DFT results

* CuGaTe2 (space group R-3m), (11-20) surface, 8.1 Å film: GGA-PBE calculated VBM–CBM gap 0.00 eV; vs observed: bulk CuGaTe2 (chalcopyrite, I-42d): band gap = 1.23 eV
* KO4Cl, film with its surfaces parallel to the (001) planes, t ≈ 7 Å, outermost O atoms replaced with S: HSE06@PBE calculated VBM–CBM gap 3.58 eV
* monoclinic PtPdSi2 (platinum palladium silicide) (space group P2_1/m, no. 11), (010) facet, 7.1 Å thin film: GGA-PBE specific surface energy 1.37 J m-2
* trigonal ordered Ga0.5Al0.5Bi (11-20) surface (space group P3m1, no. 156), 8.9 Å thin film: GGA-PBEsol mean NN distance 2.721 angstrom, distance between the top and bottom atomic planes of the slab 7.312 angstrom, closest atom–atom distance 2.700 angstrom
* InAl2P3, (010) film, about 12 Å thick ({110} on the underlying cubic axes), with Sb for the outermost P: PBE+D3(BJ) ionization potential 4.44 eV
* orthorhombic ordered Cd0.5Hg0.5S (100) surface (space group Pmn2_1, no. 31), 8.3 Å thin film: RPBE ionization potential 5.80 eV
* 3R-MoSSe, freestanding sheet, number of layers: 4: PET-OMAD-S+D3(BJ) (machine-learned potential) cleaving energy 0.93 J m-2
* monoclinic CoNi3Si4 (cobalt nickel silicide) (space group Pm, no. 6), neutral Ni vacancy (site 1 of 3), 32-atom supercell, elemental reference states: r²SCAN (remark: doubtful: it includes the strain energy of another functional's geometry) E_f 2.19 eV
* rhombohedral ordered Hf0.5Zr0.5 (space group R-3m, no. 166), neutral Zr vacancy, 32-atom supercell, Zr-rich conditions: PET-MAD-S 1.6 (machine-learned potential) E_f 2.04 eV
* CrB-type CaSi (001) surface, 7.8 Å thin film: GGA-PBE DOS within ~0.2 eV of EF 0.488 states/eV per atom
* orthorhombic TiMoSi4 (titanium molybdenum silicide) (space group F222, no. 22), (110) facet, 6.1 Å thin film: GGA-PBEsol specific surface energy 2.61 J m-2
* hcp Zn (10-10) surface (space group P6_3/mmc, no. 194), 9.2 Å thin film: GGA-PBEsol DOS within ~0.4 eV of EF 0.275 states/eV per atom
* L10 FeNi (110) surface, 5.2 Å thin film: EAM (force field) specific surface energy 1.90 J m-2
* trigonal ordered ZnS0.5Se0.5 (11-20) surface (space group P3m1, no. 156), 9.9 Å thin film: GGA-PBE specific surface energy 0.31 J m-2
* tetragonal TaNbWC3 (tantalum niobium tungsten carbide) (space group I4mm, no. 107), neutral W antisite on the Ta site, supercell size: 30 atoms: GGA-PBEsol DOS within ~0.4 eV of EF 0.380 states/eV per atom
* C49 HfSi2 (001) surface, 9.1 Å thin film: r²SCAN (remark: doubtful: it includes the strain energy of another functional's geometry) specific surface energy 1.58 J m-2